- InGaZnO4 in the amorphous phase, Ga atom (bonded to 4 O; 2.99 Å from the defect) at interstitial H (charge +1; as a hydroxyl; nearest metals In at 2.6 Å, In at 2.7 Å, Ga at 3.0 Å, Ga at 3.0 Å and Zn at 3.4 Å): r²SCAN (remark: not checked against measurements; a learned potential made the glass; without the cell's charged background, about 0.2 eV higher per unit of positive charge; with the core hole its sign may differ) ΔE_B(Ga 1s, initial state) with respect to the pristine-film Ga average -0.03 eV, initial-state Ga 1s core-level binding energy shift relative to the same atom in the defect-free structure 0.28 eV
- amorphous multicomponent oxide with In, Ga and Zn cations in a mole ratio of 1:3:2, Ga atom (bonded to 4 O; 3.76 Å from the defect) at interstitial H (charge +1; as a hydroxyl; nearest metals Ga at 2.4 Å, In at 2.7 Å, In at 2.7 Å, Ga at 3.0 Å and Zn at 3.3 Å): r²SCAN (remark: not checked against measurements; a learned potential made the glass; without the cell's charged background, about 0.2 eV higher per unit of positive charge; with the core hole its sign may differ) ΔE_B(Ga 1s, initial state) with respect to the pristine-film Ga average 0.13 eV, initial-state Ga 1s core-level binding energy shift relative to the same atom in the defect-free structure 0.06 eV
- amorphous Ga2O3, Ga atom (bonded to 4 O; 3.84 Å from the defect) at an O vacancy (charge 0; the missing O was bonded to 3 Ga; nearest metals Ga at 1.5 Å, Ga at 1.7 Å, Ga at 2.0 Å, Ga at 2.8 Å and Ga at 3.1 Å): r²SCAN (remark: not checked against measurements; a learned potential made the glass; with the core hole its sign may differ) ΔE_B(Ga 1s, initial state) with respect to the pristine-film Ga average 0.05 eV, initial-state Ga 1s core-level binding energy shift relative to the same atom in the defect-free structure -0.07 eV